Computed values

| formula | space group | method | result |
|---|---|---|---|
| InLiBr2 | Pnma, No. 62 | r2SCAN+rVV10 | NN Li–Br separation 2.52 Å; NN In–Br separation 3.14 Å |
| PtRhMn2 | I4/mmm, No. 139 | r2SCAN meta-GGA | NN Mn–Pt separation 2.68 Å; NN Mn–Rh separation 2.68 Å |
| SnCr3Na3O8 | R-3m, No. 166 | r2SCAN+U | NN Cr–O separation 2.03 Å; NN Sn–O separation 2.06 Å; NN Na–O separation 2.41 Å |
| Rb3K3PbI8 | R-3m | r2SCAN+rVV10 | NN Pb–I separation 3.26 Å; NN K–I separation 3.50 Å; NN Rb–I separation 3.62 Å |
| TiLi4Te3O12 | P2, No. 3 | r2SCAN meta-GGA | NN Te–O separation 1.89 Å; NN Li–O separation 1.93 Å; NN Ti–O separation 1.95 Å |
| InZnNi2 | Fm-3m, No. 225 | r2SCAN meta-GGA | NN Ni–In separation 2.59 Å; NN Ni–Zn separation 2.59 Å |
| scheelite-type Mo2BiLiO8 | I-4, No. 82 | r2SCAN meta-GGA | NN Mo–O separation 1.78 Å; NN Li–O separation 2.42 Å; NN Bi–O separation 2.43 Å |
| Cs3NdNb2O8 | P-3m1 | r2SCAN meta-GGA | NN Nb–O separation 1.79 Å; NN Nd–O separation 2.38 Å; NN Cs–O separation 2.84 Å |
| LaCa6Te8 | Fm-3m, No. 225 | r2SCAN+rVV10 | NN Ca–Te separation 3.17 Å; NN La–Te separation 3.21 Å |
| Cu2Mn3CrP6O24 | P1, No. 1 | r2SCAN+U | NN P–O separation 1.50 Å; NN Mn–O separation 1.83 Å; NN Cr–O separation 1.93 Å; NN Cu–O separation 2.00 Å |
| BiAgKF5 | C2/c, No. 15 | r2SCAN meta-GGA | NN Bi–F separation 2.23 Å; NN Ag–F separation 2.31 Å; NN K–F separation 2.58 Å |
| PdAs2 | C2/c | r2SCAN meta-GGA | NN Pd–As separation 2.44 Å |
| Fr2Ni3S4 | Fmmm | r2SCAN+rVV10 | NN Ni–S separation 2.20 Å; NN Fr–S separation 3.50 Å |
| Al5Ir2Sr | Immm, No. 71 | r2SCAN meta-GGA | NN Ir–Al separation 2.36 Å; NN Sr–Ir separation 3.41 Å |
| Cr2Ba2FrF11 | I4/mmm, No. 139 | r2SCAN+U | NN Cr–F separation 1.90 Å; NN Ba–F separation 2.77 Å; NN Fr–F separation 3.15 Å |
| LiSbPo2 | C2/c, No. 15 | r2SCAN+rVV10 | NN Sb–Po separation 2.97 Å; NN Li–Po separation 3.09 Å |
| MnNdRbTe3 | Cmcm, No. 63 | r2SCAN+rVV10 | NN Mn–Te separation 2.70 Å; NN Nd–Te separation 3.16 Å; NN Rb–Te separation 3.65 Å |
| C6H13Cl2NO5 | P21 | r2SCAN+rVV10 | NN H–O separation 0.98 Å; NN H–N separation 1.04 Å; NN C–H separation 1.09 Å; NN C–O separation 1.25 Å; NN C–N separation 1.50 Å; NN C–Cl separation 1.78 Å |
| Ga5Zn3Ba4 | P-6m2, No. 187 | r2SCAN meta-GGA | minimum Ga–Ga interatomic distance 2.54 Å; NN Zn–Ga separation 2.54 Å; NN Ba–Ga separation 3.60 Å; NN Ba–Zn separation 3.60 Å |
| Ga2SnSb | I-42d | r2SCAN+rVV10 | NN Ga–Sb separation 2.65 Å; NN Ga–Sn separation 2.65 Å |
| Al3Pd4 | R-3, No. 148 | r2SCAN meta-GGA | NN Pd–Al separation 2.59 Å; minimum Pd–Pd interatomic distance 2.66 Å |
| OsCoKP2 | I-4m2, No. 119 | r2SCAN meta-GGA | NN Co–P separation 2.27 Å; NN Os–P separation 2.27 Å; NN K–P separation 3.40 Å |
| Ta2Fe3Pt | P63/mmc | r2SCAN meta-GGA | minimum Fe–Fe interatomic distance 2.35 Å; NN Fe–Pt separation 2.53 Å; NN Ta–Pt separation 2.88 Å |
| Sn4Pd4Sr3 | C2/m, No. 12 | r2SCAN meta-GGA | NN Pd–Sn separation 2.64 Å; NN Sr–Pd separation 3.33 Å |
| C14H13NO6 | P-1, No. 2 | r2SCAN+rVV10 | NN H–O separation 0.98 Å; NN C–H separation 1.08 Å; NN H–N separation 1.08 Å; NN C–O separation 1.21 Å; minimum C–C interatomic distance 1.38 Å |
| Au6SrSi | R-3m, No. 166 | r2SCAN meta-GGA | NN Au–Si separation 2.46 Å; NN Sr–Au separation 3.44 Å |
| Y2LaSr3Te6 | C2/m, No. 12 | r2SCAN+rVV10 | NN Y–Te separation 3.12 Å; NN La–Te separation 3.22 Å; NN Sr–Te separation 3.22 Å |
| NiLaGe2 | Cmcm, No. 63 | r2SCAN meta-GGA | NN Ni–Ge separation 2.36 Å; NN La–Ge separation 3.19 Å |
| Zn4La3Ge4 | Immm, No. 71 | r2SCAN meta-GGA | NN Zn–Ge separation 2.44 Å; NN La–Zn separation 3.23 Å; NN La–Ge separation 3.26 Å |
| C7H14O6 | C2 | r2SCAN+rVV10 | NN H–O separation 0.98 Å; NN C–H separation 1.09 Å; NN C–O separation 1.41 Å |
| iron triantimonide | Im-3, No. 204 | r2SCAN meta-GGA | NN Fe–Sb separation 2.58 Å |
| Ga2Pt4NiSc | P4/mmm, No. 123 | r2SCAN meta-GGA | NN Ni–Pt separation 2.67 Å; NN Pt–Ga separation 2.67 Å; NN Sc–Pt separation 2.76 Å |